First-principles data

formula  space group  system  method  remark  result
Ba4Pd  Fdd2  on the lattice of Ba4Ni  LDA  -  electronic DOS in a window of about ±0.2 eV centered on the Fermi energy 0.744 states/eV per atom
trigonal SnTe2  P-3m1, #164  -  r2SCAN+D3(BJ)  -  electronic DOS in a window of about ±0.2 eV centered on the Fermi energy 0.508 states/eV per atom; average electron speed at the Fermi level 8.200 10⁵ m/s
rhombohedral La4RhAg2In  R-3m, #166  +1% biaxial strain in the (0001) plane  r²SCAN  -  electronic DOS in a window of about ±0.2 eV centered on the Fermi energy 0.683 states/eV per atom; strain energy per atom 1.520 meV/atom; mean biaxial stress (tension positive) 0.910 GPa
cubic LiMn3C  Pm-3m, #221  -  AM05  -  electronic DOS in a window of about ±0.2 eV centered on the Fermi energy 0.774 states/eV per atom; spin polarization P close to the Fermi level 3.53 %; largest atomic spin magnetic moment 1.790 Bohr magnetons
trigonal CoNiV2Sb4  P-3m1, #164  -1.5% biaxial strain in the (0001) plane  GGA-PBEsol  -  electronic DOS in a window of about ±0.2 eV centered on the Fermi energy 0.725 states/eV per atom; strain energy per atom 3.577 meV/atom; mean biaxial stress (tension positive) -2.207 GPa
tetragonal Nb3Si2  P4/mbm, #127  -  MN15-L  -  electronic DOS in a window of about ±0.2 eV centered on the Fermi energy 0.648 states/eV per atom
Sc4P3S  Cmmm  -1.6% biaxial strain in the (100) plane  LDA  -  electronic DOS in a window of about ±0.2 eV centered on the Fermi energy 0.207 states/eV per atom; strain energy per atom 6.632 meV/atom; mean biaxial stress (tension positive) -3.965 GPa
Ni5Sn  Cmmm  +2% biaxial strain in the (001) plane  GGA-PBEsol  -  electronic DOS in a window of about ±0.2 eV centered on the Fermi energy 1.455 states/eV per atom; strain energy per atom 5.466 meV/atom; mean biaxial stress (tension positive) 3.544 GPa
Zr2NbRh2  Immm  -  HISS  -  electronic DOS in a window of about ±0.2 eV centered on the Fermi energy 0.626 states/eV per atom; VRH shear modulus G 43.20 GPa; Young's modulus (Voigt–Reuss–Hill average) 119.9 GPa; polycrystalline Poisson's ratio ν (Hill average) 0.388; longitudinal sound velocity v_l (polycrystalline) 5.244 km s⁻¹; S-wave velocity of the polycrystalline material 2.245 km s⁻¹
Mn3FePt4  P4/mmm  -  OFR2  not the ground state  electronic DOS in a window of about ±0.2 eV centered on the Fermi energy 0.486 states/eV per atom; spin polarization P close to the Fermi level -42.88 %; largest atomic spin magnetic moment 3.944 Bohr magnetons
A15 Cr3Pt  -  at 10 GPa  r²SCAN  -  electronic DOS in a window of about ±0.2 eV centered on the Fermi energy 1.339 states/eV per atom
Fe2Pt3Pd2  C2/m  on the lattice of Fe2Pt3Ni2  HSE06  -  electronic DOS in a window of about ±0.2 eV centered on the Fermi energy 0.484 states/eV per atom; spin polarization P close to the Fermi level -45.17 %; largest atomic spin magnetic moment 3.523 Bohr magnetons
cubic InTe  Fm-3m, #225  -  r2SCAN+D3(BJ)  -  electronic DOS in a window of about ±0.2 eV centered on the Fermi energy 0.458 states/eV per atom; average electron speed at the Fermi level 9.906 10⁵ m/s
monoclinic Mn2Fe3Co2Pt  C2/m, #12  +3.6% uniaxial strain along [001], other dimensions held  GGA-PBEsol  -  electronic DOS in a window of about ±0.2 eV centered on the Fermi energy 0.649 states/eV per atom; spin polarization P close to the Fermi level 19.21 %; largest atomic spin magnetic moment 3.044 Bohr magnetons; uniaxial stress σ (positive in tension) 8.939 GPa
ZnCu3S4  P-43m  -  SCAN  -  electronic DOS in a window of about ±0.2 eV centered on the Fermi energy 0.663 states/eV per atom
rhombohedral CaAu4Sb2  R-3m, #166  -  GGA-PBEsol  -  electronic DOS in a window of about ±0.2 eV centered on the Fermi energy 0.214 states/eV per atom